Calculated properties

ωB97X-D3(BJ) run on gas-phase formation of MoCl2F2 and HCl from MoCl3F and HF by protonolysis finished: r_Mo–F (new bond in product 1) = 1.84 Å, Mayer bond order between the newly bonded Mo and F atoms in the first product = 0.89, q_Mo (Hirshfeld, product 1) = 0.81 e, H-Cl bond length in the second product (bond formed by the reaction) = 1.28 Å, MBO(H–Cl) for the new bond in the second product = 0.99